At the PBEsol ΔSCF on r2SCAN+rVV10 geometries level, a Zr atom (bonded to 4 N, and to 2 O of the surface) of intact adsorbed Zr(NMe2)4 on ZrO2(-111) (monoclinic, hydroxylated, bridging OH at 4.5 nm⁻²) (adsorption density 0.75 nm⁻²) (remark: its lab check passed, but had no case like this; a bond of the surface opens; less sure for a transition metal in a compound) shows a binding energy offset of the zirconium 3d5/2 photoemission peak from the substrate's own peak of -0.53 eV.